Simulation summary

Q: What does DFT (r2SCAN) give for monoclinic SrAl2O4 (P21/m, no. 11) (remark: without LO-TO splitting)?
A: The highest zone-center phonon is 708 cm⁻¹.